First-principles data

sodium zinc phosphide (Na4ZnP2) (No. 166)
functional: PET-MAD-S 1.6+D3(BJ) (machine-learned potential)
remark: without LO-TO splitting
highest-frequency Γ mode without LO–TO splitting: 440 cm-1

Hf2ZrGeSe8 (No. 65)
functional: SevenNet-l3i5 (machine-learned potential)
remark: without LO-TO splitting
highest-frequency Γ mode without LO–TO splitting: 228 cm-1

barium carbide (Ba3C) (No. 67)
functional: PBEsol
remark: without LO-TO splitting
highest-frequency Γ mode without LO–TO splitting: 372 cm-1

RuCu4Ni intermetallic (No. 38)
functional: SevenNet-l3i5 (machine-learned potential)
remark: without LO-TO splitting
highest-frequency Γ mode without LO–TO splitting: 244 cm-1

Pt5AuP (P4/mmm)
functional: PBEsol
remark: without LO-TO splitting
highest-frequency Γ mode without LO–TO splitting: 352 cm-1

palladium platinum nickel silicide (Pd2PtNiSi4) (No. 38)
functional: PET-OMat-S (machine-learned potential)
remark: without LO-TO splitting
highest-frequency Γ mode without LO–TO splitting: 382 cm-1

TlVN2 (Fd-3m)
functional: B3LYP
remark: without LO-TO splitting
highest-frequency Γ mode without LO–TO splitting: 1081 cm-1

C46H26Br6N8O12 (No. 2), at 3 GPa
functional: HSE06+D3(BJ)
remark: without LO-TO splitting
highest-frequency Γ mode without LO–TO splitting: 3456 cm-1

trigonal selenium (No. 152), +4.5% uniaxial strain along [11-20], other dimensions held
functional: rev-vdW-DF2
remark: without LO-TO splitting
highest-frequency Γ mode without LO–TO splitting: 200 cm-1
experiment: unstrained Se (trigonal, P3121): highest zone-centre phonon 237 cm⁻¹ (A1 Raman)

magnesium niobium oxide (MgNb5O12) (No. 5)
functional: MACE-MPA-0 (machine-learned potential)
remark: without LO-TO splitting
highest-frequency Γ mode without LO–TO splitting: 661 cm-1

Mn2Fe3Co2 intermetallic (No. 8)
functional: PBEsol
remark: without LO-TO splitting
highest-frequency Γ mode without LO–TO splitting: 321 cm-1

lutetium nickel gallium germanide (Lu3NiGa2Ge3) (No. 189)
functional: PET-OMat-S (machine-learned potential)
remark: without LO-TO splitting
highest-frequency Γ mode without LO–TO splitting: 215 cm-1

zirconium zinc carbide (Zr2ZnC) (No. 194)
functional: PET-MAD-S 1.6 (machine-learned potential)
remark: without LO-TO splitting
highest-frequency Γ mode without LO–TO splitting: 531 cm-1

ScNiPd3In intermetallic (No. 160)
functional: PET-OMat-S (machine-learned potential)
remark: without LO-TO splitting
highest-frequency Γ mode without LO–TO splitting: 305 cm-1

Ta6MoW4Cu intermetallic (No. 44)
functional: MACE-MPA-0 (machine-learned potential)
remark: without LO-TO splitting
highest-frequency Γ mode without LO–TO splitting: 214 cm-1

tantalum niobium indium boride (TaNbInB) (No. 164)
functional: PBEsol
remark: without LO-TO splitting
highest-frequency Γ mode without LO–TO splitting: 704 cm-1

TaTiPt10 (Pmmm)
functional: SevenNet-0 (machine-learned potential)
remark: without LO-TO splitting
highest-frequency Γ mode without LO–TO splitting: 167 cm-1

Hf2NbTl (Cmcm)
functional: PET-OMat-S (machine-learned potential)
remark: without LO-TO splitting
highest-frequency Γ mode without LO–TO splitting: 165 cm-1

ZrPt2Si2 (I4/mmm)
functional: LDA
remark: without LO-TO splitting
highest-frequency Γ mode without LO–TO splitting: 567 cm-1

C4H3N3 (No. 7), at 6 GPa
functional: PET-OMat-S+D3(BJ) (machine-learned potential)
remark: without LO-TO splitting
highest-frequency Γ mode without LO–TO splitting: 3226 cm-1

NbSnS2Se2 (No. 12)
functional: rVV10
remark: without LO-TO splitting
highest-frequency Γ mode without LO–TO splitting: 297 cm-1

tungsten molybdenum oxide (WMo2O8) (No. 12)
functional: MACE-MPA-0 (machine-learned potential)
remark: without LO-TO splitting
highest-frequency Γ mode without LO–TO splitting: 962 cm-1

C6H4BCl3N2Se (C2/m), at 6 GPa
functional: r2SCAN+D3(BJ)
remark: without LO-TO splitting
highest-frequency Γ mode without LO–TO splitting: 3303 cm-1

LaCu3Al2 intermetallic (No. 191)
functional: HSE06
remark: without LO-TO splitting
highest-frequency Γ mode without LO–TO splitting: 311 cm-1